DFT results

## RhSbAs [No. 14], H at an interstitial site (H<sub>i</sub>)
r²SCAN with HSE06 band edges results
ε(+1/0) − E<sub>v</sub>: 0.58 eV
E<sub>c</sub> − ε(+1/0): 0.01 eV

## BiAgS<sub>2</sub> [No. 166], substitutional Sr impurity at the Ag site (Sr<sub>Ag</sub>)
HSE06 results
remark: further charges may be stable
ε(+1/0) − E<sub>v</sub>: 1.11 eV
E<sub>c</sub> − ε(+1/0): 0.00 eV

## MgSrP<sub>3</sub>O<sub>2</sub>N<sub>5</sub> [No. 14], substitutional Pm impurity at the Sr site (Pm<sub>Sr</sub>)
r²SCAN with HSE06 band edges results
remark: 4f levels left out
ε(+1/0) − E<sub>v</sub>: 4.35 eV
E<sub>c</sub> − ε(+1/0): 1.26 eV
ε(-2/-3) − E<sub>v</sub>: 5.48 eV
E<sub>c</sub> − ε(-2/-3): 0.14 eV

## WYN<sub>3</sub> [No. 15], substitutional O impurity at the N site (O<sub>N</sub>), site 8f at 0.13 0.24 0.15
r²SCAN with HSE06 band edges results
remark: further charges may be stable
ε(+1/0) − E<sub>v</sub>: 2.75 eV
E<sub>c</sub> − ε(+1/0): 0.63 eV